Simulation summary

BaAl2Te4 in I422 by r2SCAN+rVV10 → Bader volume averaged over Ba sites 29.4 Å3, Bader volume averaged over Al sites 8.1 Å3, Bader volume averaged over Te sites 48.9 Å3
Pt(NH3)4Cl2·4NH3 in P2_1/c by r2SCAN+rVV10 → electron band mass 0.55 m0
CaLaCuS3 in Pnma by r2SCAN → volume per atom 21.2 Å3/atom
CaPdO3 in R-3 by r2SCAN shifted to the HSE06 gap → direct absorption edge (α = 1 μm⁻¹) 3.07 eV, computed E_onset − Eg 0.03 eV, direct absorption edge (α = 10 μm⁻¹) 3.23 eV, optical absorption coefficient for vertical transitions at a wavelength of 589 nm 0.00 per μm, ideal solar cell efficiency η (thickness L = 0.5 μm, direct absorption) 3.8 %
CsPtIO6 in P312 by r2SCAN → average net Bader charge per Cs atom 0.93 e, average net Bader charge per Pt atom 1.66 e, average net Bader charge per I atom 3.45 e, average net Bader charge per O atom -1.01 e
Pd6ZnAl in P4/mmm by r2SCAN → zz component of the Zn electric-field-gradient tensor in its principal axis system 0.47 ×10²¹ V/m², zinc electric field gradient (EFG) asymmetry parameter 0.00, absolute value of the nuclear quadrupole coupling constant of zinc 1.38 MHz, highest ν_NQR(Zn) 0.415 MHz, zz component of the Al electric-field-gradient tensor in its principal axis system -0.23 ×10²¹ V/m², aluminum electric field gradient (EFG) asymmetry parameter 0.00
BiIn2SbTe4 in P2/m by r2SCAN+rVV10 → density of states at the Fermi energy 0.035 per eV per atom
YIn2GaS6 in C2/c by r2SCAN + SOC → energy separation of the spin-split valence bands 0.00 meV, spin-splitting parameter α of the valence band 0.00 eV Å, energy separation of the spin-split conduction bands 0.00 meV, CB spin-splitting coefficient α 0.00 eV Å
TlYSe2 in R-3m by r2SCAN+rVV10 → bulk modulus 45.9 GPa
AuGe13Si17P in P1 by r2SCAN → dNN(Si–P) 2.30 angstrom, minimum Si–Si interatomic distance 2.32 angstrom, dNN(Ge–P) 2.35 angstrom, dNN(Ge–Si) 2.35 angstrom, dNN(Au–Si) 2.38 angstrom
NpHCl2 in P6_3/mmc by r2SCAN+rVV10 → computed Eg 1.73 eV
Ca2Zn4SnGe3 in P-4m2 by r2SCAN → Bader volume averaged over Ca sites 14.9 Å3, Bader volume averaged over Zn sites 17.2 Å3, Bader volume averaged over Sn sites 26.4 Å3, Bader volume averaged over Ge sites 25.4 Å3